| Compound | Space group | Case | Functional | Remark | Mean in-plane stress, positive in tension [GPa] |
|---|---|---|---|---|---|
| tetragonal tungsten trioxide (WO3) | #113 | -2.25% biaxial strain in the (100) plane | DFT-HSE06 | doubtful: two programs disagree under PBEsol | -2.961 |